First-principles data

[DFT-r2SCAN] SnRh₆Mg₅ (Cmmm, #65), (010) slab, 19.7 Å slab: mean NN distance = 2.664 Å, geometric slab thickness excluding atomic radii = 17.84 Å, shortest interatomic distance = 2.612 Å
[DFT-r2SCAN] YSc6N7 (Immm), O substituting for N (site 4 of 4), 1 in 14: unit-cell edge length a = 3.213 Å, length of lattice vector b = 4.567 Å, lattice parameter c = 22.55 Å, mean dopant–neighbour distance over the 6 closest atoms = 2.305 Å, lattice volume change on a per-atom basis = -0.406 %
[DFT-HSE06] Sn₂La₂O₇ pyrochlore, Na_Sn defect, 1 in every 8 substituted: computed maximum gap around the Fermi energy = 3.123 eV, computed occupied-unoccupied gap = 0.000 eV, cell spin magnetic moment = 3 μB, highest spin moment of any atom = 0.467 μB; vs experiment: undoped Sn2La2O7 (cubic, Fd-3m): optical gap = 3.93 eV (hydrothermal powder, 13 nm crystallites, from absorption edge, UV-vis diffuse reflectance)
[r2SCAN+SOC] PdRu₃Ti₈ (P4/mmm, #123): near-Fermi-level density of states (DOS, window half-width ≈ 0.4 eV) = 0.862 states/eV per atom
[r2SCAN+rVV10] CoMo₅Ta₆ (Immm, #71), (001) slab, 13.5 Å slab: E_surf = 3.36 J m⁻²
[DFT-PBEsol] Zr₂HfN (Immm, #71): polycrystalline transverse sound velocity = 2.482 km/s, elastic Debye temperature θ_D = 318.7 K
[DFT-r2SCAN] ZnCd₄S₄Se (Imm2, #44), (100) slab, 8.1 Å slab: VBM depth below vacuum = 6.04 eV
[MACE-MPA-0 (machine-learned potential)] FeCaC (P4/nmm, #129): average volume per atom = 16.6 Å3/atom
[PET-OMat-S (machine-learned potential)] Cu₂Ag₇ (C2/m, #12): average volume per atom = 16.5 Å3/atom
[optB88-vdW] W₆Ti (R3̄, #148), (112̄0) slab, 17.6 Å slab (remark: doubtful: it includes the strain energy of another functional's geometry): E_surf = 3.63 J m⁻²
[DFT-r2SCAN] Mg3Sc4Hf (P4/mmm), (110) surface, 4.5 Å film: computed energy band gap = 0.00 eV
[r2SCAN+D3(BJ)] Sb₄Se₃Te₃ (Cm, #8): unit-cell edge length a = 20.22 Å, length of lattice vector b = 4.152 Å, lattice parameter c = 7.189 Å, crystal density = 6.135 g/cc, mean NN distance = 2.914 Å, cell angle beta (conventional cell) = 96.88 °
[DFT-HSE06] Ti2V2GaS8 (Imm2), (110) surface, 4.8 Å film (remark: doubtful: it includes the strain energy of another functional's geometry): E_surf = 0.29 J m⁻²
[PET-OMat-S (machine-learned potential)] Cd5ZnS5Te (Cm), neutral H interstitial, 36-atom cell, from the pure elements: defect formation enthalpy ΔH_f = 1.04 eV
[DFT-r2SCAN] Mg3Hg2Se5 (I-4m2), (100) surface, 4.3 Å film: EA = 3.82 eV
[WC] V₂Zr₃C₅ (R3̄m, #166): near-Fermi-level density of states (DOS, window half-width ≈ 0.4 eV) = 0.391 states/eV per atom